First-principles data

Formula  Method  Remark  Result
ZnGa2Se4(100) [I-4]/Ga2AsP(001) [P-4m2] [zincblende (100)] interface  r²SCAN+rVV10  -  work of interfacial separation 0.494 J/m²; shortest interatomic distance across the interface 2.46 angstrom; dipole potential step across the interface 0.499 eV
InF3(0001) [R-3c]/InSe(0001) [P63/mmc] interface  r²SCAN+rVV10  -  work of interfacial separation 0.288 J/m²; shortest interatomic distance across the interface 3.00 angstrom; dipole potential step across the interface 0.601 eV
InGaAs2(100) [P-4m2] [zincblende (110)]/BaTiO3(11-20) [R3m] interface  r²SCAN+rVV10  -  work of interfacial separation 1.09 J/m²; shortest interatomic distance across the interface 2.20 angstrom; dipole potential step across the interface 1.25 eV
Al(111) [Fm-3m]/HfSi2(021) [Cmcm] interface  r²SCAN+rVV10  -  work of interfacial separation 1.93 J/m²; shortest interatomic distance across the interface 2.42 angstrom; contact potential difference (CPD) -0.837 eV
Fd-3m SrPd2(111) on Fm-3m Rb2Se(111)  r²SCAN+rVV10  this method failed a lab check: work of separation  work of interfacial separation 0.982 J/m²
Pnma SrCaGe(001) on I4/mmm Sr4P2O(101)  r²SCAN+rVV10  -  work of interfacial separation 1.10 J/m²; shortest interatomic distance across the interface 2.24 angstrom; dipole potential step across the interface 1.05 eV
Fd-3m ZnRh2O4(100) on P4/nmm CaHBr(001)  r²SCAN+rVV10  -  work of interfacial separation 0.475 J/m²; shortest interatomic distance across the interface 2.47 angstrom; dipole potential step across the interface 0.326 eV
NbN(100) [Fm-3m]/CdGeAs2(101) [I-42d] interface  r²SCAN+rVV10  this method failed a lab check: work of separation  work of interfacial separation 0.785 J/m²